DFT results

[TASK] MnGaGe in P4/nmm, copper-on-germanium substitution (Cu_Ge), 1 in 8: N(E) within ~0.4 eV of EF = 0.390 states/eV per atom, spin polarisation near the Fermi level = -27.46 %, largest local magnetic moment (spin contribution) = 3.363 μ_B
[LDA] Mo4Co3 in P6/mmm: N(E) within ~0.4 eV of EF = 1.122 states/eV per atom
[PBEsol] Ta2Mo3 in I4/mmm: N(E) within ~0.4 eV of EF = 0.546 states/eV per atom
[mBEEF] Sc6RuP2 in P31m: N(E) within ~0.4 eV of EF = 0.989 states/eV per atom
[AM05] EuGe2-type barium disilicide, neutral nickel interstitial (Ni_i), 54-atom cell: N(E) within ~0.4 eV of EF = 0.322 states/eV per atom
[r2SCAN+rVV10] Hf2FeIr2CuGa2 in P-4m2, neutral vacant iron site (Va_Fe), 32-atom cell: N(E) within ~0.4 eV of EF = 0.474 states/eV per atom, spin polarisation near the Fermi level = -2.20 %, M_tot per cell = 3.625 μ_B, largest local magnetic moment (spin contribution) = 2.227 μ_B
[HSE06] Mn2AuS4 in Fd-3m, neutral Au-on-S antisite, 28-atom cell: N(E) within ~0.4 eV of EF = 0.239 states/eV per atom, spin polarisation near the Fermi level = 97.51 %, M_tot per cell = 29 μ_B, largest local magnetic moment (spin contribution) = 3.741 μ_B
[r2SCAN] Fe6Co2Pd3Ni in P4mm, Cr substituting for Fe (site 3 of 6), 8.33% Cr: N(E) within ~0.4 eV of EF = 0.657 states/eV per atom, spin polarisation near the Fermi level = -38.27 %, M_tot per cell = 45.35 μ_B, largest local magnetic moment (spin contribution) = 3.164 μ_B
[PBEsol] InGa3B2As6 in Pm, P substituting for As (site 3 of 6), 1 in 12: N(E) within ~0.4 eV of EF = 0.050 states/eV per atom
[TM] V2MoMn in Fm-3m, Zn substituting for Mn, 1 in 8: N(E) within ~0.4 eV of EF = 0.704 states/eV per atom
[r2SCAN+SOC] Ta2Nb5Rh in I4/mmm, neutral vacant tantalum site (Va_Ta), 32-atom cell: N(E) within ~0.4 eV of EF = 0.880 states/eV per atom
[r2SCAN+rVV10] Mg2WRh3 in P4/mmm: N(E) within ~0.4 eV of EF = 0.580 states/eV per atom
[HSE06] Ba3LaS4 in P2/c, neutral Ba vacancy (site 2 of 3), 32-atom cell: N(E) within ~0.4 eV of EF = 0.212 states/eV per atom
[r2SCAN+SOC] Nb4GeC2Sb in P-6m2: N(E) within ~0.4 eV of EF = 0.434 states/eV per atom
[SG4] ordered Ta0.25Nb0.75Mo in Pmmm, neutral vacant molybdenum site (Va_Mo) (next to 4 Nb and 4 Ta), 32-atom cell: N(E) within ~0.4 eV of EF = 0.813 states/eV per atom
[HISS] RhAl2 in P-62m, Pd substituting for Rh (site 1 of 2), 5.56% Pd: N(E) within ~0.4 eV of EF = 0.210 states/eV per atom
[rev-vdW-DF2] La2IrPt3Ga4 in C222, Zn substituting for Ga (site 2 of 3), 1 in 12: N(E) within ~0.4 eV of EF = 0.566 states/eV per atom
[BEEF-vdW] Y2Pt3CuGe4 in C222, iridium-on-platinum substitution (Ir_Pt) (4-fold site), 1 in 9 (remark: doubtful: it relaxed to a cell whose proportions differ from the given one's by over 8%): N(E) within ~0.4 eV of EF = 0.491 states/eV per atom
[AM05] MgCuSi in P31m, neutral Cu-on-Si antisite (next to 6 Cu and 3 Mg), 27-atom cell: N(E) within ~0.4 eV of EF = 0.358 states/eV per atom
[rev-vdW-DF2] Nb3ReSe8 in Cm: N(E) within ~0.4 eV of EF = 0.451 states/eV per atom
[r2SCAN+SOC] NbRu2Al in Fm-3m, bismuth-on-niobium substitution (Bi_Nb), 25% Bi: N(E) within ~0.4 eV of EF = 0.104 states/eV per atom
[OFR2] VWCr2 in Fm-3m, neutral V vacancy, 32-atom cell: N(E) within ~0.4 eV of EF = 0.827 states/eV per atom
[rVV10] NbIr8 in I4/mmm: N(E) within ~0.4 eV of EF = 0.917 states/eV per atom
[v2-sregTM] Ni5InSe in P4/mmm: N(E) within ~0.4 eV of EF = 0.610 states/eV per atom
[PBEsol] CaCu2Al2 in I4/mmm, gallium-on-aluminum substitution (Ga_Al), 1 in 10: N(E) within ~0.4 eV of EF = 0.489 states/eV per atom
[HSE06] Sr2CeIrO6 in P21/c, neutral Ce vacancy, 40-atom cell: N(E) within ~0.4 eV of EF = 0.004 states/eV per atom, M_tot per cell = 8 μ_B
[rVV10] Sc3In2Al in P4/mmm, cadmium-on-indium substitution (Cd_In), 1 in 8: N(E) within ~0.4 eV of EF = 0.850 states/eV per atom
[r2SCAN+SOC] Ti2Pd9Ge in P4/mmm: N(E) within ~0.4 eV of EF = 0.313 states/eV per atom
[HSE06] La2PdAs2 in P63/mmc, neutral arsenic-on-palladium antisite defect (As_Pd), 30-atom cell: N(E) within ~0.4 eV of EF = 0.202 states/eV per atom
[HSE06] W4C3 in R-3m, neutral carbon interstitial (C_i), 28-atom cell: N(E) within ~0.4 eV of EF = 0.364 states/eV per atom
[PBEsol] Cs2RuCl2Br4 in I4/mmm, neutral vacant ruthenium site (Va_Ru), 36-atom cell: N(E) within ~0.4 eV of EF = 0.514 states/eV per atom, spin polarisation near the Fermi level = -61.97 %, M_tot per cell = 6 μ_B, largest local magnetic moment (spin contribution) = 1.311 μ_B
[HSE06] Hf3Cu2Zn9 in C2/m: N(E) within ~0.4 eV of EF = 0.359 states/eV per atom